| crystal | space group | functional | computed VBM–CBM gap [eV] |
|---|---|---|---|
| LiHgB3O6 | P21/c | HSE06 hybrid DFT | 5.26 |